Computed values

We ran r2SCAN with independent particles and HSE06's gap, at 589 nm on cubic LuKCs$_{2}$F$_{6}$ [Fm-3m, #225] (gap: HSE06, wavelength: 589, thickness: 500) and found that its refractive index n at 589 nm (below the direct band gap) is 1.47 and its refractive-index anisotropy Δn at 589 nm (when below the direct energy gap) is 0.000.
We ran PBEsol with independent particles and HSE06's gap, at 589 nm on rhombohedral MgAgLuS$_{3}$ [R3m, #160] (gap: HSE06, wavelength: 589, thickness: 500) and found that its refractive index n at 589 nm (below the direct band gap) is 2.74 and its refractive-index anisotropy Δn at 589 nm (when below the direct energy gap) is 0.109.
When hexagonal InMgP$_{3}$O$_{9}$ [P-6c2, #188] (gap: HSE06, wavelength: 589, thickness: 500) is calculated with r2SCAN with independent particles and HSE06's gap, at 589 nm, the refractive index n at 589 nm (below the direct band gap) is 1.73 and the refractive-index anisotropy Δn at 589 nm (when below the direct energy gap) is 0.064.
When Tl2BiF5 [Amm2] (gap: HSE06, wavelength: 589, thickness: 500) is calculated with r2SCAN+rVV10 with independent particles and HSE06's gap, at 589 nm, the refractive index n at 589 nm (below the direct band gap) is 1.97 and the refractive-index anisotropy Δn at 589 nm (when below the direct energy gap) is 0.181.
When InSn2Cl5 [P21/c] (gap: HSE06, wavelength: 589, thickness: 500) is calculated with r2SCAN+rVV10 with independent particles and HSE06's gap, at 589 nm, the refractive index n at 589 nm (below the direct band gap) is 2.36 and the refractive-index anisotropy Δn at 589 nm (when below the direct energy gap) is 0.073.
We ran r2SCAN+rVV10 with independent particles and HSE06's gap, at 589 nm on tetragonal NaK$_{2}$PO$_{4}$ [I-4, #82] (gap: HSE06, wavelength: 589, thickness: 500) and found that its refractive index n at 589 nm (below the direct band gap) is 1.55 and its refractive-index anisotropy Δn at 589 nm (when below the direct energy gap) is 0.001.
When tetragonal CuCaNaO$_{2}$ [I4mm, #107] (gap: HSE06, wavelength: 589, thickness: 500) is calculated with r2SCAN with independent particles and HSE06's gap, at 589 nm, the refractive index n at 589 nm (below the direct band gap) is 2.07 and the refractive-index anisotropy Δn at 589 nm (when below the direct energy gap) is 0.011.
We ran r2SCAN with independent particles and HSE06's gap, at 589 nm on trigonal Ta$_{2}$CaO$_{6}$ [P-31m, #162] (gap: HSE06, wavelength: 589, thickness: 500) and found that its refractive index n at 589 nm (below the direct band gap) is 2.02 and its refractive-index anisotropy Δn at 589 nm (when below the direct energy gap) is 0.146.